With PET-OMat-S+D3(BJ) (machine-learned potential), we obtain for the Ga(Al)× defect (site 3 of 3) in trigonal Ga₃Al₃AsSb₅ (space group P3m1) (36-atom cell, chemical potentials of the pure elements) an E_f of 0.15 eV.

Calculations on the Zn(Ge) defect in cubic V₆IrGe (space group Pm3̄) (substitution level 1/4) with optB88-vdW (remark: doubtful: it includes the strain energy of another functional's geometry) yield a substitutional energy of 0.95 eV.

Calculations on monoclinic Hf₂Zr₃C₂N₃ (space group Cm) with r2SCAN yield a cell parameter a of 5.651 Å, a b of 3.263 Å and a cell parameter along the c axis of 13.46 Å.

Calculations on Mo2ReS5Te (space group Cm) with r²SCAN+D3(BJ) yield a cell parameter a of 17.01 Å, a b of 3.207 Å, a cell parameter along the c axis of 6.589 Å, a volumetric mass density of 6.386 g/cc, an average distance from each atom to its closest neighbor of 2.411 Å and a conventional unit cell angle β of 105.5 degrees.

With r2SCAN, we obtain for the Ta(V) defect in rhombohedral Zr₂V₃Ir (space group R3̄m) (substitution level 1/12) a substitutional energy of 0.20 eV.

Calculations on the (010) surface of HgZn2Se3 (space group Cc) (6.2 Å film) with r²SCAN+rVV10 (remark: doubtful: it includes the strain energy of another functional's geometry) yield a γ_surf of 0.45 J m-2.

Calculations on the Li(Cu) defect in orthorhombic AgCuIn₄ (space group Fmmm) (substitution level 1/4) with vdW-DF (remark: doubtful: it includes the strain energy of another functional's geometry) yield a substitutional energy of -0.78 eV.

With PBEsol, we obtain for a neutral O vacancy (next to 1 Fe and 1 Hf) in Ba3HfFe2O9 (space group P-3m1) (30-atom cell) a total spin moment per cell of 14 μ_B and a largest local spin magnetic moment μ_spin of 3.479 μ_B.